Calculated properties

formula; space group; case; method; volume [A^3/atom]
Ca2MgAg4Al3; P-4m2, No. 115; -; r2SCAN meta-GGA; 21.3
Ga3AlPAs3; P3m1, No. 156; -; PET-OMat-S (machine-learned potential); 23.0
Mo4SeTe7; P3m1, No. 156; -2.4% (0001) biaxial strain; r²SCAN+rVV10; 24.2
AgAuZnSiS4; I-4, No. 82; +2% (001) biaxial strain; PET-OMAD-S (machine-learned potential); 20.4